Computed values

| crystal | symmetry | functional | nearest-neighbour Np–O distance [angstrom] | nearest-neighbour La–O distance [angstrom] | nearest-neighbour Rb–O distance [angstrom] |
|---|---|---|---|---|---|
| Np3LaRb4O12 | Im-3m | r²SCAN | 1.98 | 2.38 | 3.08 |